Calculated properties

(-111)-oriented monoclinic HfO₂ after surface hydroxylation (2.3 × 10¹⁴ terminal and 2.3 × 10¹⁴ bridging OH groups/cm²), N atom (bonded to 3 C; one of 2 alike) of intact adsorbed 1,3-dimethylimidazol-2-ylidene, areal coverage of 0.76 per square nanometer by HSE06 ΔSCF on r2SCAN+rVV10 geometries (remark: not checked against measurements) -> core-level N 1s binding-energy shift (relative to N bonded to 3 C in gaseous IMe) 0.52 eV